First-principles data

crystal  space group  system  observed  theory  remark  result
trigonal C3 Nb2 Zr1  P3̄m1  -  -  r²SCAN  -  r2SCAN electron-phonon resistivity at room temperature in the lowest-resistivity direction 27.67 uOhm cm; ratio of the largest to the smallest principal resistivity calculated with r2SCAN 1.01; r2SCAN electron-phonon resistivity at 77 K in the Ziman approximation 2.98 uOhm cm; phonon-limited (1/ρ)(dρ/dT) at room temperature 0.427 % per K; Drude mean free time of electrons at room temperature from the r2SCAN functional 5.8 fs; Drude plasma frequency calculated with r2SCAN 5.52 eV
monoclinic Ga2 P4 Sr3  C2/c  -  density = 3.931 g/cm³ (monoclinic, single crystal, 200 K, X-ray density)  r2SCAN+rVV10  -  volumetric mass density 3.94 g/cm3; formation energy ΔE_cp relative to the most competing phases -15 meV per atom; cohesion energy 3.96 eV/atom
Ba3Ge2N2  P21/m  (30-1) surface  -  r2SCAN+rVV10  -  WF 2.59 eV
tetragonal Se1 Te1 Zn2  P4̄m2  -  -  HSEsol  -  heat of formation -0.70 eV/atom
orthorhombic As1 In1 Se1  Pnma  -  -  G0W0 with spin-orbit coupling  -  calculated VBM–CBM gap 1.43 eV
orthorhombic Ru₂Ge₃  -  -  -  MPB, on r2SCAN with the gap of HSE06  the shortest wavelength that was tried  lower wavelength bound of a waveguide's anomalous-dispersion regime 1584 nm
tetragonal Bi1 In2 Pu1  P4/mmm  -  -  r²SCAN  -  net magnetic moment μ 0.00 μB per atom
Cu2TeBr  P4mm  -  -  r2SCAN with the coupling to phonons  -  γ (r2SCAN) 3.92 mJ/(mol K²)